## GeSi5 in No. 12
DFT-LDA results
E_form: 0.0 eV atom⁻¹